{"formula": "c-boron monoarsenide", "case": "Ni_B, defects of charge +1 at 1 × 10²⁰ cm⁻³, no scattering by free electrons or holes", "xc": "r²SCAN + T-matrix and Boltzmann transport", "remark": "this method missed its lab check on dopants that give free carriers; rough, as its electronic state depends on the k-points", "average phonon-defect scattering rate at 1.5 THz due to force-constant changes only [ns⁻¹]": 6.1, "average phonon-defect scattering rate at 2 THz due to force-constant changes only [ns⁻¹]": 37, "average phonon-defect scattering rate at 3 THz due to force-constant changes only [ns⁻¹]": 190, "average phonon-defect scattering rate at 4 THz due to force-constant changes only [ns⁻¹]": 110, "average phonon-defect scattering rate at 6 THz due to force-constant changes only [ns⁻¹]": 75, "average phonon-defect scattering rate at 8 THz due to force-constant changes only [ns⁻¹]": 75}
{"formula": "monoclinic gallium sesquioxide", "case": "Gd_Ga, neutral defects on octahedrally coordinated Ga sites at 1×10²⁰ cm⁻³", "xc": "HSE06 (partly with r²SCAN force constants) + T-matrix and Boltzmann transport", "remark": "the same calculation in r2SCAN missed its lab check", "average phonon-defect scattering rate at 1.5 THz due to force-constant changes only [ns⁻¹]": 2.0, "average phonon-defect scattering rate at 2 THz due to force-constant changes only [ns⁻¹]": 12, "average phonon-defect scattering rate at 3 THz due to force-constant changes only [ns⁻¹]": 70, "average phonon-defect scattering rate at 4 THz due to force-constant changes only [ns⁻¹]": 75, "average phonon-defect scattering rate at 6 THz due to force-constant changes only [ns⁻¹]": 52}